Calculated properties

compound & system & theory & remark & quadrupole coupling C_Q of ¹⁷O [MHz] & field-gradient asymmetry η \\
\hline
a-InGaZnO4 (cooling rate 3 K/ps) & O atom (bonded to 1 In, 1 Ga and 1 Zn; 2.98 Å from the defect) at an O vacancy (charge 0; the missing O was bonded to 1 In, 1 Ga and 2 Zn; nearest metals Ga at 1.6 Å, Zn at 1.9 Å, Zn at 2.5 Å, In at 2.5 Å and Ga at 3.5 Å) & r2SCAN & such values missed their lab check; a learned potential made the glass & 4.92 & 0.80 \\